First-principles data

Ta5Nb2 (I4/mmm) | r2SCAN | DOS at E_F with SOC 1.31 per eV per atom | SOC-corrected cohesive energy 7.19 eV per atom
tetragonal Pt2NiSn (P4/mmm) | r2SCAN | number of electrons in occupied 5p states per Sn atom 2.6 | centroid of the occupied Sn 5p PDOS (E_F = 0) -5.17 eV